DFT results

[optB88-vdW//rev-vdW-DF2] the reaction Si3H8* → SiH3SiH2SiH2* + H* on Si-terminated PtSi(011) (axes b < a < c) precovered with 15.8 Si per nm², 1.58 nm² cell (remark: the same calculation in rev-vdW-DF2 missed its lab check on clean surfaces' barriers; the search may have missed a lower arrangement of the layer; the clean surface was searched harder than the layer): TS energy shift, covered minus clean surface, gas-referenced = 0.34 eV
[LAK on r2SCAN geometries] amorphous In-Ga-Zn oxide (In:Ga:Zn = 2:1:2), O atom (bonded to 2 In, 1 Ga and 1 Zn; 3.18 Å from the defect) at interstitial H (charge -1; as a hydroxyl; nearest metals In at 2.6 Å, Zn at 2.6 Å, Zn at 2.6 Å, In at 2.7 Å and In at 2.8 Å) (remark: such values missed their lab check; a learned potential made the glass; it may ionize in a larger cell; metals trap two of the electrons, and in HSE06 such forms are almost never as stable as charge +1): ¹⁷O QCC (C_Q) = -3.52 MHz